formula; system; functional; remark; result
CH3CH(CH3)OH(ads) → CH3C(CH3)OH(ads) + H(ads) on Me-amd-precovered (2.5 nm⁻²) Rh(111); 1.57 nm² cell, Me-amd: N,N'-dimethylacetamidinate; optB88-vdW//rev-vdW-DF2; "the same calculation in rev-vdW-DF2 missed its lab check on clean surfaces' barriers; any barrier to entering the layer is left out"; transition-state energy relative to the gas-phase reactant 0.17 eV
the reaction MoO2I2* → MoOI2* + O* on Mo(321) precovered with 7.2 CH3 per nm²; 1.11 nm² cell; r2SCAN+rVV10//rev-vdW-DF2; "the same calculation in rev-vdW-DF2 missed its lab check on clean surfaces' barriers; the saddle has no imaginary mode on a rigid slab; the layer rearranges into a higher form than its reference, and a lower one may exist; the search may have missed a lower arrangement of the layer"; "transition-state energy relative to the gas-phase reactant -3.73 eV; E_TS(covered) − E_TS(clean), both relative to the gas phase 3.90 eV"
reaction Ru(MeCp)2* → Ru(MeCp)* + (MeCp)* on Ru(0001) precovered with 10.1 H per nm²; 1.59 nm² of surface per periodic cell; RPBE//rev-vdW-DF2; "the search may have missed a lower arrangement of the layer; DFT didn't follow the whole path"; transition-state energy relative to the gas-phase reactant 2.48 eV
reaction Ir(cod)(Cp)* → Ir(cyclo[CCH2CH2CHCHCH2CH2CH])(Cp)* + H* on Ir(111) precovered with 1.2 (Cp) per nm²; 1.61 nm² cell, cod: 1,5-cyclooctadiene; optB88-vdW//rev-vdW-DF2; "the same calculation in rev-vdW-DF2 missed its lab check on clean surfaces' barriers; any barrier to entering the layer is left out"; transition-state energy relative to the gas-phase reactant -0.45 eV